Simulation summary

Within AM05, the titanium niobium nitride TiNbN2 in P-6m2 (same cell size and shape as TiMoN2) is found to have a density of states within about 0.2 eV of the Fermi level of 0.570 states/eV per atom and a mean Fermi velocity of 2.612 10⁵ m/s.
the La-Cu compound LaCu2 in P6/mmm was studied in PBEsol, where its density of states within about 0.2 eV of the Fermi level equals 0.606 states/eV per atom, its mean Fermi velocity equals 5.452 10⁵ m/s, its Drude plasma energy (mean over directions) equals 5.237 eV, its Drude plasma energy (in the basal plane) equals 5.617 eV, its Drude plasma energy (along c) equals 4.378 eV and its resistivity times mean free path, ρλ (mean over directions) equals 10.99 10⁻¹⁶ Ω m².
When unstrained BeO (P63mc) is measured, the transverse speed of sound is 7.41 km/s (298 K) and the Debye temperature is 1200 K (calorimetric, from low-temperature specific heat). wurtzite BeO ((0001)-plane biaxial strain: -1%) was studied in PBEsol, where its transverse speed of sound in a polycrystal equals 7.165 km/s and its elastic Debye temperature equals 1248 K.
Measurements on unstrained ZnS (zincblende, F-43m) find an electron mass of 0.34 m_e (average mass at zone centre). zinc-blende ZnS in F-43m (+2% uniaxial strain along [110], other dimensions held) was studied in PBE+D4+U, where its mean electron effective mass equals 0.19 m_e.